Compound & Space group & System & Method & Lowest Ag–Li antisite pair formation energy [eV] \\
\hline
AgLi$_2$TaTe$_4$ & P$\bar{4}$2m, No. 111 & elements: Ag and Li & DFT-r2SCAN & 0.08 \\